Calculated properties

ordered Hf0.5Zr0.5O2 in Pc, #7, complex of a N-for-O substitution and a N-for-O substitution, polar orthorhombic phase, Hf and Zr in alternate (001) planes, charge +3, spin 1/2, on the O site with 2 Hf and 1 Zr at a mean 2.11 Å and the O site with 2 Hf and 2 Zr at a mean 2.19 Å, about C1 symmetry, nucleus: O with 2 Zr at 2.14 to 2.31 Å and 2 Hf at 2.19 Å, 4.39 Å from the atom with the most spin
functional: HSE06
oxygen-17 hyperfine interaction tensor eigenvalue closest to zero: -1.63 MHz
principal component of A(¹⁷O) with the second-largest magnitude: -1.70 MHz
¹⁷O HFC principal value A_ii (greatest in magnitude): -5.25 MHz
core-polarisation term of the isotropic ¹⁷O HFCC: 0.90 MHz